DFT results

When tantalum (Ta) (Im-3m, cubic) (in biaxial tension in (110), equal strains in the plane, free along its normal) is calculated with r²SCAN, the initial slope of the equibiaxial stress–strain curve is 282 GPa. When a nitrogen interstitial complexed with a substitutional carbon atom in diamond cubic silicon (charge 0, spin 1/2, about C1 symmetry, nucleus: C with 4 Si at 1.91 to 2.01 Å, part of the defect, 1.91 Å from the atom with the most spin) is calculated with DD-PBE0 on HSE06 geometries, the isotropic ¹³C hyperfine coupling constant is 29.8 MHz, the b(¹³C) (where A∥ = a + 2b) is 2.35 MHz and the ∫(ρ↑ − ρ↓) dV over the atom's Voronoi cell is 0.032 electrons. When a Cl atom (bonded to Zn of the surface) of reacted SiMe3Cl (split into C3H9Si (on O) and Cl (on Zn)) on hydroxylated wurtzite ZnO(0001), with 5.6 bridging OH per nm² (coverage 0.92 per nm²) is calculated with r2SCAN+rVV10 (remark: the slab has an unscreened polarization field; other products may be lower), the Cl–Zn(surf) bond length is 2.40 Å and the perpendicular height above the outermost heavy atom of the adsorbate-free substrate is 0.6 Å. When an O atom (neighbours In at 2.06 Å (which has 3 O), Ga at 2.12 Å (5 O), In at 2.15 Å (6 O), In at 2.34 Å (5 O); 3.04 Å from the defect) at an O vacancy (charge +1; the missing O was bonded to 1 In, 1 Ga and 1 Zn; nearest metals In at 1.8 Å, Zn at 2.0 Å, Ga at 2.8 Å, In at 3.6 Å and Zn at 4.0 Å) in low-density non-crystalline InGaZnO4 (mass density 4.75 g/cm³) is calculated with LAK on r2SCAN geometries (remark: a learned potential made the glass; this form is never the stable one in HSE06), the integrated s spin density within the atom's PAW sphere is 0.004 electrons and the atomic p spin population (PAW sphere) is 0.069 electrons. We ran HSE06 + Boltzmann transport with a constant mean free path on Pb3Ca5 (P63/mcm, hexagonal) (r2SCAN structure) (remark: the same calculation in r2SCAN missed its lab check; so anisotropic that a polycrystal's value can lie far from the mean) and found that its nH(295 K) from the magnitude of the mean Hall coefficient is 0.488 ×10²² cm⁻³ and its Hall mobility at 295 K divided by the mean free path in nm is 3.77 cm²/Vs. When substitutional Sn on the Ge site at the 90° Shockley partial dislocation in germanium (Ge) (Fd-3m, cubic) (Burgers vector 1/6⟨112⟩, line along ⟨110⟩, glide plane (111), core structure: glide set, with the single-period reconstruction, one defect per 16.1 Å of line) is calculated with r²SCAN (remark: this method missed its lab check in Si), the segregation energy to the dislocation with EF at VBM + 0.02 eV, sign chosen so that positive means attraction is 0.35 eV and the segregation energy to the dislocation with EF at VBM + 0.25 eV, sign chosen so that positive means attraction is 0.35 eV. We ran transition-state theory with Eckart tunneling on ωB97M-V//ωB97X-D3(BJ) on the gas-phase abstraction TaH3Cp2 + H → TaH2Cp2 + H2 (remark: not checked against measurements; strong spin-orbit coupling is left out) and found that its log₁₀ reaction probability per collision (100 °C, high-pressure limit) is -1.8, its log₁₀ reaction probability per collision (200 °C, high-pressure limit) is -1.7, its log₁₀ reaction probability per collision (300 °C, high-pressure limit) is -1.7 and its log₁₀ reaction probability per collision (400 °C, high-pressure limit) is -1.7. We ran RPBE ΔSCF on r2SCAN+rVV10 geometries on a C atom (bonded to O and 2 C, and to Co of the surface) of intact adsorbed acetylacetone (enol) on clean Si-Co-Si trilayer-terminated CoSi2(111) (coverage 0.91 per nm²) (remark: its lab check passed, but had no case like this) and found that its C 1s BE (vs. EF, one-point calibration to experiment) is 285.35 eV.